Calculated properties

## DyPtP (space group #187), (10-11) surface plane
RPBE results
barrier to splitting adsorbed N2 in RPBE: 2.46 eV
barrier to splitting gaseous N2 in RPBE: 2.30 eV
transition-state energy for splitting N2 in RPBE: 2.30 eV
adsorption energy of whole N2 in RPBE: -0.16 eV

## LaMgSn (space group #62), (101) surface plane
RPBE results
remark: on (101), next to La and Mg
barrier to splitting adsorbed N2 in RPBE: 0.93 eV